Computed values

Within DFT (r2SCAN), NaGaTe2 (I-42d) is found to have a G of 7 GPa and an elastic modulus (E) of 19 GPa.

Hf2TiN3 (P-3m1) was studied in DFT (r2SCAN), where its density equals 11.30 g/cm³, its energy relative to competing phases equals 43 meV/atom, its cohesive energy Ec equals 7.18 eV atom⁻¹ and its D(EF) equals 0.33 per eV per atom.

Within DFT (r2SCAN), HgCd2S3 (Cc) is found to have a density of 5.64 g/cm³, an energy relative to competing phases of 15 meV/atom and a cohesive energy Ec of 2.52 eV atom⁻¹.

Na3Sb (sodium antimonide) (P63/mmc) was studied in HSE06+D3, where its calculated Eg (direct) equals 1.29 eV, its density equals 2.98 g/cm³ and its energy relative to competing phases equals 23 meV/atom. As measured, it has a band gap of 1.1 eV (α) and a density of 2.67 g/cm³ (hexagonal, calculated from crystal structure).

Within DFT (r2SCAN), Th2N2S (P-3m1) is found to have a volume per atom of 19.4 Å³ per atom.

Within DFT (r2SCAN), the (110) surface of K4ThO4 (P-1) (remark: perhaps lowered by a distortion) is found to have a surface energy of 0.33 J/m².

LiHfS2 (R3m) was studied in r2SCAN+rVV10, where its total magnetic moment per atom equals 0.00 μ_B/atom.

Within DFT (r2SCAN), calcite-type aluminum orthoborate (R-3c) is found to have a G of 153 GPa and an elastic modulus (E) of 375 GPa.